{"formula": "TaBiY₂O₇", "sg": "Imma", "xc": "GGA-PBE", "m_e* [m_e]": 0.77}
{"formula": "Li₃NaH₄", "sg": "Pmmm", "case": "+0.75% biaxial strain in the (100) plane", "xc": "LDA", "m_e* [m_e]": 0.35}
{"formula": "SnSiC2", "sg": "P3m1", "case": "-1.2% biaxial strain in the (0001) plane", "xc": "GGA-PBE", "m_e* [m_e]": 0.48}
{"formula": "SiGe", "sg": "P3m1", "case": "+1.5% shear strain between [1-100] and [0001]", "xc": "GGA-PBEsol", "remark": "doubtful: the gap is so narrow that the bands may be inverted", "m_e* [m_e]": 0.23}